DFT results

PET-MAD-S 1.6 (machine-learned potential) run on Mo4MgGeC2 (space group P-6m2, hexagonal) finished: compression modulus = 139 GPa
DD-RSH-CAM run on AlB3N4 (space group P-4m2), +1.5% uniaxial strain along [110] finished: computed minimum direct band gap = 5.585 eV